1. Al in Fm-3m, cleavage through a sheet of Ta on Al sites in the (111) plane, 3.63 Ta per nm² or 1 per 4 primitive cells of the plane, neutral cell, cut between atomic planes 2.30 Å apart: r2SCAN (remark: not checked against measurements) change in work of separation per Ta solute atom vs. the undoped crystal, without surface relaxation 0.61 eV, maximum traction under rigid separation 15.9 GPa, relative change in maximum cleavage stress compared with the pristine crystal 16.7 %